{"formula": "clean Ir(111)", "case": "surface Ir atom (bonded to 9 Ir, and to C of the adsorbate; 0.3 Å above the adsorbate-free surface's top heavy atom; one of 2 alike) beside reacted Mo(CO)6 (split into C4MoO4 (on Ir) and 2 × CO (on Ir)), surface coverage 0.98 nm⁻²", "xc": "r²SCAN on r²SCAN+rVV10 geometries", "remark": "other products may be lower", "Bader charge of Ir (ground state) [e]": 0.08, "Bader charge of Ir (with the core hole, counting its charge) [e]": -0.07}